formula; system; method; remark; lower limit of log_10[R_uptake(Ru(0001))/R_uptake(SiO2)] at 150 °C; lower limit of log_10[R_uptake(Ru(0001))/R_uptake(SiO2)] at 250 °C; lower limit of log_10[R_uptake(Ru(0001))/R_uptake(SiO2)] at 350 °C; upper limit of log10 of the uptake rate on Ru(0001) over that on SiO2 at 150 °C; upper limit of log10 of the uptake rate on Ru(0001) over that on SiO2 at 250 °C; upper limit of log10 of the uptake rate on Ru(0001) over that on SiO2 at 350 °C
bare Ru(0001) versus amorphous SiO2 with 4.1 OH per nm²; "initial uptake of RuO4 after the inhibitor acetylacetone (enol) (100 Pa; a full layer wherever it stays), precursor at 10 Pa"; transition-state theory on r2SCAN+rVV10 (no better than guessing on published processes); "this method missed its lab check on sticking probabilities; first steps on ideal surfaces, not a film's selectivity; one patch of a glass that a learned potential made; the limits are for a further step that takes 1 s or no time; the slab has a lower form; this approach missed its lab check on selectivity; uptake on Ru(0001) may be too high"; 11.3; 10.0; 9.1; 23.4; 22.0; 21.1